Calculated properties

r²SCAN+U run on ZnMnTiO4 [Imma] finished: formation energy per atom = -2.46 eV/atom
HSE06 run on Al₃CrO₆ [R32, no. 155] finished: bandgap calculated with the HSE06 hybrid functional = 5.58 eV
r²SCANh run on LiNiO2 [C2/m] finished: net spin moment = 0.00 Bohr magnetons per atom
a learned potential, harmonic, on a structure that the potential relaxed and DFT didn't run on Ba₇CaNd₄Zn₂₄ [Cm, no. 8] finished: wavenumber of the lowest-lying q = 0 optical phonon computed with an ML potential (negative for an unstable mode) = 27 cm⁻¹, ω_max(Γ) (MLIP, no LO-TO splitting) = 173 cm⁻¹, lowest phonon frequency at cell-doubling wavevectors from a machine-learning potential (negative if imaginary) = 17 cm⁻¹, most negative phonon frequency (MLIP, 0 if no imaginary modes) = 0 cm⁻¹, MLIP maximum phonon frequency = 174 cm⁻¹, average phonon frequency from a machine-learning interatomic potential = 104 cm⁻¹